| Compound | Space group | Case | Theory | Remark | Isotropic part of the zinc-67 hyperfine coupling [MHz] | ⁶⁷Zn anisotropic hyperfine constant b (A∥ = a + 2b) [MHz] |
|---|---|---|---|---|---|---|
| ZnO | - | Sn-vacancy pair (Sn_Zn–V_Zn), charge +2, spin 1, about Cs symmetry, nucleus: Zn with 4 O at 1.94 to 2.00 Å, 2.0 Å from the atom with the most spin, mean of 2 alike | r²SCAN on HSE06 geometries | the isotropic part lacks core polarization | -10.5 | -1.14 |
| InGaZnO4 | P2/m | Cr on Ga's site, Ga and Zn ordered in rows, charge +1, spin 1, about Cs symmetry, nucleus: Zn with 4 O at 1.96 to 2.01 Å, 3.23 Å from the atom with the most spin, mean of 2 alike | DD-PBE0 on HSE06 geometries | the isotropic part lacks core polarization | 2.80 | 0.21 |